DFT results

At the r2SCAN level, the (110) surface of CuSi2N3 (Cmc21) (14.2 Å film) shows a mean nearest-neighbour distance of 1.741 Å, a film thickness measured between the outermost atomic centers of 12.94 Å and a separation of the closest pair of atoms of 1.647 Å.
According to PBE, the point defect Pd_{Au} in AuIn2 (#225) (site fraction 1/8) has a unit-cell edge length a of 6.664 Å, an average nearest-neighbor distance at the 8-coordinate dopant site of 2.819 Å and a relative change in volume per atom of -0.882 %.